First-principles data

| Formula | Symmetry | Functional | Magnetic moment per atom [μB/atom] |
|---|---|---|---|
| BiZn3 | P-3 | r²SCAN+rVV10 | 0.00 |